Simulation summary

rock-salt Al0.75Sc0.25N co-doped with 8.33 at.% Zn and 8.33 at.% Zr (cation basis), stress-free, one quasi-random Al28Sc12Zr4Zn4N48 cell by r2SCAN+rVV10 (remark: this method missed its lab check) → energy relative to the wurtzite phase 109.5 meV per formula unit
α-cristobalite SiO2(101) with a single-silanol surface concentration of 4.9 × 10¹⁴ cm⁻², reaction O-Si(OEt)3* + NH2 → O-Si(OEt)2(OCHMe)* + NH3 (hydrogen abstraction by a radical; following O-H* + Si(OEt)4 → O-Si(OEt)3* + EtOH; the grafted Si is bonded to one O of the surface), 1.63 nm² cell by HSE06-D3(BJ)//r2SCAN+rVV10 (remark: not checked against measurements; no other adsorption site was searched) → adsorption energy before reaction (negative if bound) -0.15 eV
reaction Co(iPr-dad)2* → Co(CH3CH(CH3)NCHCNCH(CH3)CH3)(iPr-dad)* + H* on Si-terminated CoSi2(111) precovered with 5.4 Cl per nm², 1.49 nm² cell, iPr-dad: 1,4-diisopropyl-1,4-diazabutadiene by rev-vdW-DF2 (remark: this method missed its lab check on clean surfaces' barriers; the barrier may be too high, as the path starts above the reactants' lowest state; any barrier to entering the layer is left out) → energy of the transition state relative to the gas-phase reactant -1.05 eV
Co (P63/mmc), in shear on (10-10) along [-12-10], other stresses relaxed by PBEsol (remark: this method missed its lab check; the functionals may not fail in the same way) → ideal shear strength (first peak of the true stress) 9.46 GPa, ratio of the ideal strength to the shear modulus 0.084
aluminum nitride (AlN) (No. 186), interstitial magnesium at an a-type threading edge dislocation (TED), Burgers vector 1/3⟨11-20⟩, line along [0001], glide plane (1-100), core structure: 4 ring, one defect per 10.0 Å of line by r²SCAN (remark: not checked against measurements) → transition level above the bulk valence band (+2/+1, at the core) 1.42 eV, transition level above the bulk valence band (+1/0, at the core) 1.76 eV, transition level above the bulk valence band (0/-1, at the core) 2.59 eV, transition level above the bulk valence band (+2/0, in the bulk) 4.13 eV, transition level above the bulk valence band (0/-1, in the bulk) 4.74 eV
4H-silicon carbide, Al_Si-Al_Si associate, on the quasi-cubic site of Si and the quasi-cubic site of Si, net spin 2 μB at charge 0 and 1 μB at charge -1, in a metastable form at charge -1 by HISS (remark: the spin is unsure) → mass-weighted displacement ΔQ between the charge states (0/-1) 0.73 amu^½ Å, largest displacement of an atom between the charge states (0/-1) 0.07 Å
amorphous ternary oxide containing indium and gallium in a mole ratio of 1 to 5, O atom (bonded to 1 In and 3 Ga; to 1 In and 2 Ga without the defect; 2.46 Å from the defect) at interstitial H (charge -1; as H on metal; nearest metals Ga at 1.9 Å, In at 1.9 Å, Ga at 3.0 Å, Ga at 3.2 Å and Ga at 3.5 Å) by LAK on r2SCAN geometries (remark: such values missed their lab check; a learned potential made the glass; usually not the lowest form at this charge) → quadrupole coupling C_Q of ¹⁷O 4.35 MHz
bare alpha-MoO3(010), ligand transfer O* + WOF4 → O-WOF3* + F*, which hands F to a top Mo atom (originally bonded to 6 O), 1.29 nm² cell by rev-vdW-DF2//r2SCAN+rVV10 (remark: not checked against measurements; a higher saddle may lie on the way; a lower path may exist; the slab may be too thin) → activation barrier (from the adsorbed state) 1.11 eV, transition-state energy (relative to the separated reactants) 0.66 eV, reverse barrier 0.23 eV, overall barrier (largest rise from any state to a later one) 1.11 eV
gas-phase reaction Y(Me-amd)3 + H2O → Y(OH)(Me-amd)2 + HMe-amd, Me-amd: N,N'-dimethylacetamidinato by ωB97M-V//PBE0-D3(BJ) (remark: not checked against measurements; the saddle lies below the separated products; the reactants first form a complex; the barrier from the reactants' complex may be much higher) → Gibbs energy of activation at 298 K and 1 bar (one step, from separated reactants) -12 kJ/mol, Gibbs energy of activation at 500 K and 1 bar (one step, from separated reactants) 20 kJ/mol, Gibbs energy of activation at 700 K and 1 bar (one step, from separated reactants) 51 kJ/mol
m-zirconia, Hf_Zr-C_O associate, charge +1, spin 1/2, on the O site with 3 Zr at a mean 2.09 Å, about C1 symmetry, nucleus: O with 2 Zr at 2.06 to 2.11 Å and 1 Hf at 2.08 Å, 2.77 Å from the atom with the most spin by r2SCAN on HSE06 geometries → quadrupole coupling eQVzz/h of ¹⁷O -0.76 MHz, net spin on the atom (in its Voronoi cell) 0.027 electrons
monoclinic hafnium oxide (No. 14), N_O-N_O associate, on the O site with 3 Hf neighbours at a mean 2.08 Å and the O site with 3 Hf neighbours at a mean 2.08 Å, net spin 2 μB at charge +2 and 1 μB at charge +1 by DD-r2SCAN (remark: the spin is unsure; the host also self-traps holes; such barriers missed their lab check, and real ones can be far lower) → classical capture barrier from the configuration-coordinate curves (hole capture at charge +1) 0.55 eV, Marcus capture barrier (hole capture at charge +1) 0.55 eV
amorphous In-Ga-Zn oxide (In:Ga:Zn = 2:3:1), O atom (bonded to 2 In and 1 Ga at 1.84 to 2.19 Å), defect-free, quenched sample 7 by r²SCAN (remark: such values missed their lab check; a learned potential made the glass) → quadrupole coupling C_Q of ¹⁷O 5.34 MHz, field-gradient asymmetry η 0.72
HfZrO4 (Pc), Al on Zr's site next to N on O's site, polar orthorhombic phase, Hf and Zr in alternate (001) planes, charge -1, spin 1/2, on the O site with 1 Hf and 2 Zr at a mean 2.11 Å, about C1 symmetry, nucleus: O with 2 Hf at 2.05 to 2.12 Å and 1 Zr at 2.16 Å, 2.88 Å from the atom with the most spin by HSE06 → isotropic ¹⁷O hyperfine coupling a -7.59 MHz, axial ¹⁷O hyperfine coupling b (A∥ = a + 2b) -3.29 MHz, quadrupole coupling eQVzz/h of ¹⁷O 1.86 MHz, field-gradient asymmetry η 0.75, net spin on the atom (in its Voronoi cell) 0.018 electrons, net s spin on the atom (in its PAW sphere) 0.001 electrons
Ba:HfO2 in the antipolar Pbca phase, 6.25 cation% Ba, with compensating V_O on 3.12% of O sites, clamped to the polar phase's (001) plane at +2% biaxial strain, in its own lowest orientation, one quasi-random Hf30Ba2O62 cell by r2SCAN+rVV10 → mean Bader charge of Ba 1.54 e, mean Bader charge of Hf 2.72 e, mean Bader charge of O -1.36 e
W diffusion along the Σ11 (113)[1-10] symmetric tilt grain boundary in fcc Ir by r²SCAN (remark: this method missed its lab check) → migration barrier of the pair of substitutional W and a vacancy on Ir sites (along [1-10]) 1.45 eV, migration barrier of the pair of substitutional W and a vacancy on Ir sites (along [33-2]) 2.86 eV
otherwise H-covered Ge(001)-2×1, reaction GeCl4(g) → GeCl3* + Cl* (dissociative adsorption; GeCl3 goes to the Ge atom and Cl to the Sn atom) at the two atoms of one dimer (bare Ge and bare Sn), 2.56 nm² cell by r2SCAN+rVV10 (remark: the saddle covers only part of the step) → Ge-Ge distance at the transition state (a bond that the reaction forms) 4.04 Å, Cl-Sn distance at the transition state (a bond that the reaction forms) 2.92 Å, Ge-Cl distance at the transition state (a bond that the reaction breaks) 2.26 Å, lower bound on the transition state's imaginary frequency 126 cm-1
O diffusion along the Σ13 (431)[-111] symmetric tilt grain boundary in fcc Cu by RPBE (remark: the same calculation in r2SCAN missed its lab check) → migration barrier of the interstitial O (along [-111]) 0.39 eV, migration barrier of the interstitial O (along [2-57]) 0.74 eV
zinc blende gallium arsenide (No. 216), Zn_Ga-Sn_Ga associate, charge 0, atom: As with 2 Ga at 2.44 Å, 1 Zn at 2.45 Å and 1 Sn at 2.58 Å, 2.5 Å from the defect by PBEsol ΔSCF on r2SCAN geometries (remark: such values missed their lab check; one k-point can split like atoms by about 0.3 eV) → core-level As 3d binding-energy shift (relative to the perfect crystal) -0.01 eV
reaction Rh(C2H4)2(acac)* → Rh(CH3C(O)CHC(CH2)O)(C2H4)2* + H* on Rh(111) precovered with 10.2 O per nm², 1.57 nm² cell, acac: acetylacetonate by rev-vdW-DF2 → C-H distance in the transition state (breaking bond) 1.63 Å, magnitude of the transition state's imaginary frequency (rigid slab) 872 cm-1, net Bader charge on the adsorbate in the transition state 0.47 e, zero-point correction to the forward barrier -0.17 eV
AuAl2 (Fm-3m), B trapped at a vacancy of Au, B next to 8 Al by r²SCAN → vibrational energy ħω of B in the fixed host (lowest of three modes) 41 meV, vibrational energy ħω of B in the fixed host (middle of three modes) 41 meV, vibrational energy ħω of B in the fixed host (highest of three modes) 41 meV
pristine W(110) slab, band of the C-O stretch of O bonded to C and two W (the lower in wavenumber of 2 such; one mode per cell) at the reacting site after the step Mo(CO)6 → Mo(CO)5* + CO*, 1.1 nm² cell by PBEsol (remark: such values missed their lab check in r2SCAN+rVV10; the product may have lower forms) → harmonic wavenumber 998 cm-1
In-Ga-Zn oxide (amorphous, 2:1:3 metal atomic ratio), In atom (bonded to 6 O; to 5 O without the defect; 3.92 Å from the defect) at interstitial H (charge -1; as H on metal; nearest metals Zn at 1.5 Å, Zn at 1.8 Å, Zn at 1.9 Å, Zn at 2.9 Å and Zn at 3.4 Å) by LAK on r2SCAN geometries (remark: such values missed their lab check, which had only other elements; a learned potential made the glass; usually not the lowest form at this charge; includes a lasting rearrangement of the glass) → quadrupole coupling C_Q of ¹¹⁵In 305 MHz
gaseous SiMe3(hfac), name: (hexafluoroacetylacetonato)trimethylsilane by ωB97X-D3(BJ) → largest C-Si-O angle 167 degrees, O-Si-O angle 62 degrees
Ru substituting for Al at the Σ9 (221)[1-10] symmetric tilt grain boundary in CsCl-type NiAl, substituting for Al 1.7 Å from the boundary plane, one solute atom per 0.74 nm² by r²SCAN (remark: not checked against measurements) → segregation energy from a substitutional site in bulk NiAl (negative if bound) -0.97 eV
strontium oxide (SrO) (No. 225), cleavage along the (111) plane, with a stepped cut in a cell of 7.30 × 7.30 Å at 60° by HSE06 on r2SCAN geometries (remark: not checked against measurements; may depend on the slab's thickness; may be of another magnetic state) → relaxed work of separation (both faces together, for the lowest structure found in r2SCAN) 2.62 J/m²
Zr(NEtMe)4 adsorbed on hydroxylated β-Ga2O3(010), with 5.8 terminal OH and 5.8 bridging OH per nm², coverage 0.49 per nm², intact by r2SCAN+rVV10 (remark: at best metastable, as a reacted form is lower in r2SCAN+rVV10) → shortest bond from adsorbate Zr to surface O 2.45 Å, shortest hydrogen bond (O-H···N, from the surface's H to the acceptor) 1.78 Å, largest change in Zr-N bond length on adsorption 0.072 Å, largest change in C-N bond length on adsorption 0.019 Å
V2N (P-31m), Ga migration by the vacancy mechanism, on V's site, paired with a vacancy of V by optB86b-vdW on r2SCAN geometries (remark: not checked against measurements) → solute-vacancy binding energy (positive if they attract) 0.47 eV
fluorinated α-phase Al2O3(0001) with 10.2 F per square nanometre, ligand transfer F* + BCl3 → Cl* + BFCl2, which hands Cl to a top Al atom (originally bonded to 2 O and 2 F), 1.37 nm² cell by ωB97M-V//r2SCAN+rVV10 (remark: r2SCAN+rVV10 missed its lab check on barriers; a lower path may exist; a more strongly bound state lies off this path; the starting site has a lower form) → overall barrier (largest rise from any state to a later one, desorption included) 0.36 eV
Si(100)-(2×1), with one Cl on each dimer atom, etch step (*Si)SiCl3 + H2O(g) → *SiH + SiCl3(OH)(g) (H2O breaking the last Si-Si back bond; once the site has reacted with 2 Cl2), 1.18 nm² cell by r2SCAN+rVV10 (remark: not checked against measurements; includes the strain of a crowded layer) → adsorption energy before reaction (negative if bound) -0.20 eV
hexagonal La2O3 (P-3m1), Co on La's site, in the growth that favours it most, with chemical potentials relative to the elements of -2.03 eV for Co and -7.53 eV for La by r2SCAN with HSE06 band edges (remark: not checked against measurements) → formation energy with Fermi level at valence band top (charge +4) -2.29 eV, formation energy with Fermi level at valence band top (charge +3) -1.60 eV, formation energy with Fermi level at valence band top (charge +2) -0.22 eV, formation energy with Fermi level at valence band top (charge +1) 0.01 eV, formation energy with Fermi level at valence band top (charge 0) 1.57 eV, formation energy with Fermi level at valence band top (charge -1) 4.00 eV
intermediate complex in the ligand exchange Rh(CH2CHCH2)3 + Zn(C2H5)2 → Rh(CH2CHCH2)2(C2H5) + Zn(CH2CHCH2)(C2H5) in the gas phase, singlet, with both the old and the new bonds, off the path by ωB97X-D3(BJ) → C-Zn Mayer bond order (longer additional bond between the two reactants) 0.18, total Hirshfeld charge on the first reactant's atoms 0.00 e
gas-phase reaction CoCp(CO)2 + SiCl(OSiH3)3 → CoCl(CO)2 + Si(OSiH3)3(cyclo[CHCHCHCHCH]), second reactant: a molecular model of a chloride; surface modeled: silica by transition-state theory with Eckart tunneling on ωB97M-V//ωB97X-D3(BJ) (remark: not checked against measurements; needs a change of spin, so may be far slower; another path, which needs no crossing of spins, may set the rate) → log10 of the rate constant in cm³ molecule⁻¹ s⁻¹ (100 °C, triplet path, high-pressure limit) -34.1, log10 of the rate constant in cm³ molecule⁻¹ s⁻¹ (200 °C, triplet path, high-pressure limit) -30.3, log10 of the rate constant in cm³ molecule⁻¹ s⁻¹ (300 °C, triplet path, high-pressure limit) -27.7, log10 of the rate constant in cm³ molecule⁻¹ s⁻¹ (400 °C, triplet path, high-pressure limit) -25.9